silicon(IV) oxide (Ia$\bar{3}$) by r2SCAN0 → E$_{f}$ -3.1 eV per atom [experiment: SiO2 (alpha, P3121): formation enthalpy = -910.94 kJ/mol, or -3.1471 eV/atom (298 K)]
Ag$_{2}$CdGeTe$_{4}$ (I$\bar{4}$2m) by r2SCAN+rVV10 → crystallographic density D$_{x}$ 5.98 g/cm³, energy relative to competing phases 12 meV/atom, cohesive energy per atom 2.88 eV per atom
Co12Rh3Pt (R3m) by DFT-r2SCAN → E$_{f}$ 0.0 eV per atom
Cu$_{3}$BeO$_{4}$ (P4$_{2}$/mmc) by a study of an altermagnet's splitting in HSE06 (with r2SCAN+U's k-mesh correction) (remark: from a coarse k-mesh) → HSE06 mean altermagnetic band splitting 0.378 eV
LaAuSe (Pnma) by r2SCAN+rVV10 → G-modulus 23 GPa, elastic modulus (E) 62 GPa
TiTaF$_{7}$ (I4mm) by r2SCAN+U+rVV10 → crystallographic density D$_{x}$ 4.88 g/cm³, energy relative to competing phases 133 meV/atom
Fe3TaSe5 (P21) by r2SCAN+rVV10 → magnetic moment 0.0 μB/atom
Al$_{2}$Ge (Cmcm) by DFT-r2SCAN → magnetic moment 0.0 μB/atom
ZrV$_{2}$H (C2) by DFT-r2SCAN → maximum local magnetic moment 0.76 μB, J$_{s}$ 0.00 T, absolute spin polarisation at the Fermi level 0.00 %
K$_{2}$BaMnFe$_{2}$O$_{6}$ (I$\bar{4}$2d) by r2SCAN+U → crystallographic density D$_{x}$ 4.11 g/cm³, energy relative to competing phases 26 meV/atom
Zr$_{4}$MnRh$_{3}$ (Im$\bar{3}$m) by DFT-r2SCAN → magnetic moment 0.0 μB/atom
Li$_{5}$(O$_{2}$)$_{6}$ (P2/m) by DFT-r2SCAN → volume per atom 10 Å^3/atom
trimanganese carbide (Pnma) by DFT-r2SCAN → E$_{f}$ 0.0 eV per atom [experiment: formation enthalpy = -3.6 kcal/mol, or -0.039 eV/atom (298 K)]
In2SnO5 (P1) by r2SCAN+rVV10 → calculated E$_{g}$ 1.8 eV
TiGe5 (C2/m) by DFT-r2SCAN → E$_{f}$ -0.1 eV per atom
Na$_{8}$ZnMn$_{2}$O$_{3}$F$_{8}$ (P3m1) by r2SCAN+U → E$_{f}$ -2.6 eV per atom
YMoSbO$_{7}$ (P6$_{3}$mc) by r2SCAN+rVV10 → crystallographic density D$_{x}$ 4.33 g/cm³, energy relative to competing phases 280 meV/atom, cohesive energy per atom 5.48 eV per atom
RbAgSnBi$_{2}$ (P$\bar{3}$m1) by DFT-r2SCAN → volume per atom 36 Å^3/atom
Bi$_{2}$NiTcO$_{6}$ (R3) by DFT-HSE06 → calculated E$_{g}$ 2.4 eV
HfWO$_{5}$ (P$\bar{1}$) by DFT-r2SCAN → calculated E$_{g}$ 2.2 eV
Pr$_{4}$Co$_{3}$O$_{10}$ (P2$_{1}$/c) by r2SCAN+U → E$_{f}$ -2.7 eV per atom
BaBiVO$_{5}$ (Cm) by G0W0 with spin-orbit coupling → calculated E$_{g}$ 4.2 eV
Mg$_{3}$SbN (Pm$\bar{3}$m) by r2SCAN+rVV10 → E$_{f}$ -0.8 eV per atom
LaFe$_{5}$P$_{3}$ (Pnma) by r2SCAN+DMFT at 600 K with a fixed double counting → magnetic-ion PDOS normalized to the total DOS at the poorer DMFT gap edge (0 when the gap is absent or determined by a wide band) 0.00 %